DFT results

* SiO2 on the polar faces of 4H-SiC, Si atom (bonded to 1 F at 1.59 Å and 3 C at 1.86 to 1.89 Å; bonded to the added F; 0.8 Å into the 4H-SiC from the interface at the Si face (0001) of 4H-SiC) at a Si dangling bond (backed by three C) with added F (charge 0; 0.1 Å into the 4H-SiC from the interface at the Si face (0001) of 4H-SiC) in a stack: PBEsol ΔSCF on HSE06 geometries (remark: atoms' shifts narrowly missed their lab check; one small model of the interface; the frozen core made Si's shifts 12% too large in test molecules) ΔEB(Si 2p) relative to the same atom in the defect-free system 0.94 eV, Si 2p chemical shift due to initial-state effects, relative to the same atom in the defect-free system 0.79 eV, final-state (screening) contribution to the Si 2p binding energy shift relative to the same atom in the defect-free structure 0.15 eV
* SiO2 on Si0.75Ge0.25(110) strained to Si, Si atom (bonded to 2 Si at 2.34 to 2.35 Å and 2 Ge at 2.38 to 2.39 Å; 6.7 Å into the Si0.75Ge0.25 from the interface) in a stack: r2SCAN ΔSCF on HSE06 geometries (remark: atoms' shifts narrowly missed their lab check; one small model of the interface; the frozen core made Si's shifts 12% too large in test molecules) Si 2p chemical shift from the average binding energy in the bulk-like region of the Si₀.₇₅Ge₀.₂₅ 0.04 eV
* zinc-blende SiGe in F-43m, no. 216, pair made of H in an interstitial position and F in an interstitial position, an ordered alloy, charge 0, atom: Si with 1 F at 1.71 Å, 1 H at 1.75 Å and 3 Ge at 2.39 to 2.40 Å, 1.7 Å from the defect: PBEsol ΔSCF on r2SCAN geometries (remark: such values missed their lab check; one k-point can split like atoms by about 0.3 eV; the frozen core may make Si's shifts 10 to 20% too large) ΔEB(Si 2p) relative to the perfect crystal 0.63 eV
* c-Si, pair made of a lattice vacancy and a substitutional Au impurity, charge -1, atom: Si with 4 Si at 2.34 to 2.36 Å, 3.8 Å from the defect: HSE06 ΔSCF on r2SCAN geometries (remark: such values missed their lab check; one k-point can split like atoms by about 0.3 eV; the frozen core may make Si's shifts 10 to 20% too large) ΔEB(Si 2p) relative to the perfect crystal -0.41 eV
* Si(111)–SiO₂ interface, Si atom (bonded to 3 Si at 2.36 to 2.37 Å; 0.0 Å from the defect's centre; 0.4 Å into the Si from the interface) at a Si dangling bond (backed by three Si, a centre of the Pb family) (charge -1; 0.4 Å into the Si from the interface) in a stack: HSE06 ΔSCF (remark: atoms' shifts narrowly missed their lab check; one small model of the interface; the frozen core made Si's shifts 12% too large in test molecules) ΔEB(Si 2p) referenced to the mean EB inside the Si without the defect -1.48 eV
* Si4O5N2 on Si(001), Si atom (bonded to 1 O at 1.63 Å and 3 Si at 2.31 to 2.35 Å; bonded to the added O; 1.1 Å into the Si from the interface) at a Si dangling bond (backed by three Si, a model of the Pb1 centre) with added OH (charge 0; 0.1 Å into the amorphous Si4O5N2 from the interface) in a stack: HSE06 ΔSCF (remark: atoms' shifts narrowly missed their lab check; one small model of the interface; the frozen core made Si's shifts 12% too large in test molecules) ΔEB(Si 2p) relative to the same atom in the defect-free system 0.57 eV
* 4H-SiC, F in an interstitial position, 4H polytype, charge -1, atom: Si with 1 F at 1.87 Å and 4 C at 1.91 to 1.94 Å, 1.9 Å from the defect: HSE06 ΔSCF on r2SCAN geometries (remark: such values missed their lab check; the frozen core may make Si's shifts 10 to 20% too large) Si 2p binding energy shift with respect to the corresponding site in the pristine bulk -0.26 eV, Si 2p core-level shift with respect to the site-averaged pristine bulk value -0.24 eV
* amorphous HfO2 on amorphous SiO2, Si atom (bonded to 3 O at 1.69 to 1.78 Å; 1.5 Å from the defect's centre; 2.1 Å into the amorphous SiO2 from the interface) at an O vacancy (charge -1; spin moment 1 μB; 3.1 Å into the amorphous SiO2 from the interface) in a stack: HSE06 ΔSCF (remark: atoms' shifts narrowly missed their lab check; one small model of the interface; the mean of any spin-split line; the frozen core made Si's shifts 12% too large in test molecules; not converged with the cell's size) Si 2p chemical shift from the average binding energy in the bulk-like region of the amorphous SiO₂ in the absence of the defect -2.15 eV
* La-doped HfO₂/SiO₂ bilayer on the Si(001) substrate, Si atom (bonded to 4 Si at 2.33 to 2.37 Å; 1.9 Å into the Si from the Si/SiO2 interface at the channel's lower face) in a stack: HSE06 ΔSCF (remark: atoms' shifts narrowly missed their lab check; one small model of the interface; the frozen core made Si's shifts 12% too large in test molecules) Si 2p core-level shift with respect to the mean binding energy in the silicon interior -0.27 eV
* Si(111)–Si₃N₄ interface, Si atom (bonded to 4 N at 1.65 to 1.88 Å; 1.6 Å from the defect's centre; 1.5 Å into the amorphous Si3N4 from the interface) at an N dangling bond (backed by two Si) (charge -1; 0.8 Å into the amorphous Si3N4 from the interface) in a stack: HSE06 ΔSCF (remark: atoms' shifts narrowly missed their lab check; one small model of the interface; the frozen core made Si's shifts 12% too large in test molecules) ΔEB(Si 2p) relative to the same atom in the defect-free system -1.15 eV
* alpha-quartz SiO₂ in P3₂21, no. 154, As on the O site, charge +1, atom: Si with 3 O at 1.60 to 1.62 Å and 1 As at 2.34 Å, 2.3 Å from the defect: PBEsol ΔSCF on r2SCAN geometries (remark: such values missed their lab check; the ground state's spin is unsure; the frozen core may make Si's shifts 10 to 20% too large) ΔEB(Si 2p) relative to the perfect crystal 0.35 eV
* beta-Si₃N₄ in P6₃/m, no. 176, Ag on the Si site, charge -3, atom: Si with 4 N at 1.62 to 1.77 Å, 3.0 Å from the defect: r2SCAN ΔSCF (remark: such values missed their lab check; the frozen core may make Si's shifts 10 to 20% too large) ΔEB(Si 2p) relative to the perfect crystal -2.14 eV, initial-state Si 2p binding-energy shift with respect to the pristine crystal -2.10 eV, screening contribution to the Si 2p binding-energy shift with respect to the pristine crystal -0.04 eV